{"formula": "EuMg2Sb2", "sg": "No. 164", "xc": "PBE0", "calculated band gap [eV]": 1.78}